First-principles data

Crystal & Theory & Remark & Adsorption energy difference between the foot of the step and the terrace (step minus terrace, negative if the step is favored) [eV] \\
\hline
isolated Mn adatom at a close-packed step edge of Al(100) & r²SCAN+rVV10 & the adatom is metastable, as it's lower once it enters or rearranges the surface & -0.366 \\